Computed values

Boltzmann equation in r2SCAN gives GaYTeO6 (P-31c) a relative coherence contribution to the lattice thermal conductivity at 300 K (BTE, r2SCAN) of 3.72 %, a ratio of maximum to minimum directional lattice thermal conductivity at 300 K from the Boltzmann transport equation with the r2SCAN functional of 1.27, a lowest directional κ_L at 300 K (r2SCAN, phonon BTE) of 9.16 W m-1 K-1, a mean relative phonon linewidth at 300 K (BTE, r2SCAN) of 1.24 % and a lattice thermal conductivity (κ_xx + κ_yy + κ_zz)/3 at 300 K in r2SCAN of 10.8 W m-1 K-1. Boltzmann equation in r2SCAN gives forsterite (magnesium orthosilicate) a relative coherence contribution to the lattice thermal conductivity at 300 K (BTE, r2SCAN) of 4.81 %, a lowest directional κ_L at 300 K (r2SCAN, phonon BTE) of 6.55 W m-1 K-1, a mean relative phonon linewidth at 300 K (BTE, r2SCAN) of 1.19 % and a lattice thermal conductivity (κ_xx + κ_yy + κ_zz)/3 at 300 K in r2SCAN of 10.84 W m-1 K-1. In experiments on it, the thermal conductivity is 3.336 W/(m K) (forsterite, ceramic). Boltzmann equation in r2SCAN predicts that Zr2MnSe4 (C2/m) has a relative coherence contribution to the lattice thermal conductivity at 300 K (BTE, r2SCAN) of 4.59 % and a mean fractional phonon linewidth ⟨Γ/ω⟩ at T = 300 K from r²SCAN of 1.8 %. Boltzmann equation in r2SCAN predicts that GaCuSeS (I2_12_12_1) has a relative coherence contribution to the lattice thermal conductivity at 300 K (BTE, r2SCAN) of 1.69 %, a ratio of maximum to minimum directional lattice thermal conductivity at 300 K from the Boltzmann transport equation with the r2SCAN functional of 1.05, a lowest directional κ_L at 300 K (r2SCAN, phonon BTE) of 6.92 W m-1 K-1, a mean relative phonon linewidth at 300 K (BTE, r2SCAN) of 2.29 % and a direction-averaged lattice contribution to the thermal conductivity at 300 K from Boltzmann transport theory at the r2SCAN level of 7.11 W m-1 K-1. Boltzmann equation in r2SCAN predicts that ordered MgTe0.5Se0.5 (R3m) has a relative coherence contribution to the lattice thermal conductivity at 300 K (BTE, r2SCAN) of 0.46 %, a ratio of maximum to minimum directional lattice thermal conductivity at 300 K from the Boltzmann transport equation with the r2SCAN functional of 1.25, a lowest directional κ_L at 300 K (r2SCAN, phonon BTE) of 11.33 W m-1 K-1, a mean relative phonon linewidth at 300 K (BTE, r2SCAN) of 0.82 % and a lattice thermal conductivity (κ_xx + κ_yy + κ_zz)/3 at 300 K in r2SCAN of 13.2 W m-1 K-1. Boltzmann equation in r2SCAN predicts that TiSmO3Cl (C2/m) has a relative coherence contribution to the lattice thermal conductivity at 300 K (BTE, r2SCAN) of 15.38 %, a ratio of maximum to minimum directional lattice thermal conductivity at 300 K from the Boltzmann transport equation with the r2SCAN functional of 3.00, a lowest directional κ_L at 300 K (r2SCAN, phonon BTE) of 1.38 W m-1 K-1, a mean relative phonon linewidth at 300 K (BTE, r2SCAN) of 4.64 %, a direction-averaged lattice contribution to the thermal conductivity at 300 K from Boltzmann transport theory at the r2SCAN level of 2.74 W m-1 K-1 and a r2SCAN orientationally averaged lattice thermal conductivity κ_lat for 20 nm grains at 300 K of 1.77 W m-1 K-1. Boltzmann equation in r2SCAN gives ceria (CeO2) (Fm-3m) a relative coherence contribution to the lattice thermal conductivity at 300 K (BTE, r2SCAN) of 3.70 %, a ratio of maximum to minimum directional lattice thermal conductivity at 300 K from the Boltzmann transport equation with the r2SCAN functional of 1.00, a lowest directional κ_L at 300 K (r2SCAN, phonon BTE) of 13.95 W m-1 K-1, a mean relative phonon linewidth at 300 K (BTE, r2SCAN) of 2.23 % and a lattice thermal conductivity (κ_xx + κ_yy + κ_zz)/3 at 300 K in r2SCAN of 13.95 W m-1 K-1. In experiments on it, the thermal conductivity is 12 W/(m K) (ceramic, 300 K). Boltzmann equation in r2SCAN predicts that La3N2Se (P-3m1) has a relative coherence contribution to the lattice thermal conductivity at 300 K (BTE, r2SCAN) of 3.68 % and a mean relative phonon linewidth at 300 K (BTE, r2SCAN) of 2.40 %.